Computed values

## K3DyY2S6 in C2/m
r²SCAN+rVV10 results
electron density of states mass: 1.4 m_e
effective density of conduction states at 300 K: 4.2e+19 per cm³
distance to the next conduction band: 0.47 eV
hole mass: 0.90 m_e
hole density of states mass: 1.7 m_e
effective density of valence states at 300 K: 5.5e+19 per cm³

## Rb2Ni2CoS4 in No. 69
DFT-r2SCAN results
electron density of states mass: 1.8 m_e
effective density of conduction states at 300 K: 6e+19 per cm³
distance to the next conduction band of its spin: 0.29 eV
distance to the conduction bottom of the other spin: 0.11 eV
hole mass: 3.9 m_e
hole density of states mass: 3.9 m_e

## ordered K0.5Na0.5C in No. 62
DFT-r2SCAN results
electron density of states mass: 2.3 m_e
effective density of conduction states at 300 K: 8.7e+19 per cm³
distance to the next conduction band: 0.00 eV
hole mass: 2.8 m_e
hole density of states mass: 5.8 m_e
effective density of valence states at 300 K: 3.5e+20 per cm³

## Na3LiCe2S6 in C2/m
DFT-r2SCAN results
electron density of states mass: 28 m_e
effective density of conduction states at 300 K: 3.7e+21 per cm³
distance to the next conduction band: 0.00 eV
hole mass: 3.8 m_e
hole density of states mass: 10 m_e
effective density of valence states at 300 K: 8.4e+20 per cm³

## BaPbAl4O8 in No. 44
DFT-r2SCAN results
electron density of states mass: 2.2 m_e
effective density of conduction states at 300 K: 8.1e+19 per cm³
distance to the next conduction band: 0.67 eV
hole mass: 5.9 m_e
hole density of states mass: 9.1 m_e
effective density of valence states at 300 K: 6.9e+20 per cm³

## K2SnCl6 (potassium chlorostannate) in No. 14
r²SCAN+rVV10 results
electron density of states mass: 0.69 m_e
effective density of conduction states at 300 K: 1.4e+19 per cm³
distance to the next conduction band: 0.70 eV
hole mass: 3.3 m_e
hole density of states mass: 8.1 m_e
effective density of valence states at 300 K: 5.8e+20 per cm³

## ordered Mg0.5Cd2.5AsCl3 in No. 164
r²SCAN+rVV10 results
electron density of states mass: 0.26 m_e
effective density of conduction states at 300 K: 3.4e+18 per cm³
distance to the next conduction band: 1.07 eV
hole mass: 14 m_e
hole density of states mass: 13 m_e
effective density of valence states at 300 K: 1.2e+21 per cm³

## Ag2SiTeS4 in No. 1
r²SCAN+rVV10 results
electron density of states mass: 2.3 m_e
effective density of conduction states at 300 K: 8.7e+19 per cm³
distance to the next conduction band: 0.65 eV
hole mass: 1.1 m_e
hole density of states mass: 1.8 m_e
effective density of valence states at 300 K: 6.1e+19 per cm³

## NaTbSiS4 in No. 11
DFT-r2SCAN results
electron density of states mass: 1.6 m_e
effective density of conduction states at 300 K: 5.1e+19 per cm³
distance to the next conduction band: 0.52 eV
hole mass: 0.98 m_e
hole density of states mass: 1.5 m_e
effective density of valence states at 300 K: 4.7e+19 per cm³

## Cs3VO2S2 in No. 44
r²SCAN+rVV10 results
electron density of states mass: 4.4 m_e
effective density of conduction states at 300 K: 2.3e+20 per cm³
distance to the next conduction band: 0.32 eV
hole mass: 2.7 m_e
hole density of states mass: 4.0 m_e
effective density of valence states at 300 K: 2e+20 per cm³

## Cs2RbNdF6 in No. 14
DFT-r2SCAN results
electron density of states mass: 0.50 m_e
effective density of conduction states at 300 K: 8.8e+18 per cm³
distance to the next conduction band: 1.20 eV
hole mass: 9.6 m_e
hole density of states mass: 29 m_e
effective density of valence states at 300 K: 3.9e+21 per cm³

## BaY2F8 (BYF) in No. 123
DFT-r2SCAN results
electron density of states mass: 0.78 m_e
effective density of conduction states at 300 K: 1.7e+19 per cm³
distance to the next conduction band: 0.25 eV
hole mass: 3.2 m_e
hole density of states mass: 5.2 m_e
effective density of valence states at 300 K: 3e+20 per cm³

## KMg2AlF8 in No. 12
DFT-r2SCAN results
electron density of states mass: 0.58 m_e
effective density of conduction states at 300 K: 1.1e+19 per cm³
distance to the next conduction band: 2.85 eV
hole mass: 5.7 m_e
hole density of states mass: 13 m_e
effective density of valence states at 300 K: 1.2e+21 per cm³

## TiVS3 in R-3
DFT-r2SCAN results
electron density of states mass: 3.5 m_e
effective density of conduction states at 300 K: 1.6e+20 per cm³
distance to the next conduction band of its spin: 0.02 eV
hole mass: 0.93 m_e
hole density of states mass: 3.3 m_e
effective density of valence states at 300 K: 1.5e+20 per cm³

## CdI2-type germanium(II) iodide in No. 164
r²SCAN+rVV10 results
electron density of states mass: 0.42 m_e
effective density of conduction states at 300 K: 6.9e+18 per cm³
distance to the next conduction band: 0.39 eV
hole mass: 1.1 m_e
hole density of states mass: 5.0 m_e
effective density of valence states at 300 K: 2.8e+20 per cm³

## Na2PbI4 in No. 65
r²SCAN+rVV10 results
electron density of states mass: 0.97 m_e
effective density of conduction states at 300 K: 2.4e+19 per cm³
distance to the next conduction band: 0.62 eV
hole mass: 1.3 m_e
hole density of states mass: 2.5 m_e
effective density of valence states at 300 K: 1e+20 per cm³